DFT results

Task: estimate the DFT (r2SCAN) result for a substitutional cesium impurity at the barium site in Ruddlesden-Popper Ba2ZrO4 (1 in 10).
Answer: lattice constant a 4.206 Å, lattice constant c 13.55 Å, mean distance from the doped site to its 9 nearest neighbours 3.062 Å and change in volume per atom 1.082 %